Computed values

* ordered In0.75Al0.25P0.5Sb0.5 (Cm, No. 8): B3PW91 calculated energy band gap 1.15 eV